Simulation summary

r2SCAN+U shifted to the HSE06 gap run on NiTi3Sn2(PO4)6 [R3] finished: refractive index at long wavelengths = 1.88, electronic permittivity = 3.53, refractive index at 589 nm = 1.94, birefringence at long wavelengths = 0.029, birefringence at 589 nm = 0.032, Abbe number = 21
r2SCAN+U shifted to the HSE06 gap run on MnInF6 [P-1] finished: refractive index at long wavelengths = 1.54, electronic permittivity = 2.36, refractive index at 589 nm = 1.56, birefringence at long wavelengths = 0.071, birefringence at 589 nm = 0.076, Abbe number = 31
r2SCAN shifted to the HSE06 gap run on CsNpF5 [C2/c] finished: refractive index at long wavelengths = 1.39, electronic permittivity = 1.93, refractive index at 589 nm = 1.40, birefringence at long wavelengths = 0.038, birefringence at 589 nm = 0.040, Abbe number = 73
r2SCAN shifted to the HSE06 gap run on Bi3In5S12 [C2/m] finished: refractive index at long wavelengths = 2.94, electronic permittivity = 8.66, refractive index at 589 nm = 3.32, birefringence at long wavelengths = 0.073, birefringence at 589 nm = 0.116, onset of direct absorption at 1 per μm = 2.40 eV
r2SCAN shifted to the HSE06 gap run on BaSiF6 [R-3m] finished: refractive index at long wavelengths = 1.45, electronic permittivity = 2.11, refractive index at 589 nm = 1.46, birefringence at long wavelengths = 0.008, birefringence at 589 nm = 0.008, Abbe number = 120
r2SCAN shifted to the HSE06 gap run on LiH2C5O4 [P-1] finished: refractive index at long wavelengths = 1.72, electronic permittivity = 2.98, refractive index at 589 nm = 1.77, birefringence at long wavelengths = 0.394, birefringence at 589 nm = 0.451, Abbe number = 19
r2SCAN shifted to the HSE06 gap run on CoAsP [P2_1/c] finished: refractive index at long wavelengths = 4.72, electronic permittivity = 22.3, refractive index at 589 nm = 4.96, birefringence at long wavelengths = 0.182, birefringence at 589 nm = 0.307, onset of direct absorption at 1 per μm = 1.11 eV
r2SCAN shifted to the HSE06 gap with spin–orbit coupling run on LiTlPo [P4/nmm] finished: refractive index at long wavelengths = 3.82, electronic permittivity = 14.6, refractive index at 589 nm = 4.09, birefringence at long wavelengths = 0.001, birefringence at 589 nm = 0.353, onset of direct absorption at 1 per μm = 1.14 eV